Calculated properties

SnGeSi₄N₈ (space group Pm, No. 6), uniaxial [100] strain of +1.2%
functional: PBE+D3
hole mass (harmonic mean over directions): 1.335 m_e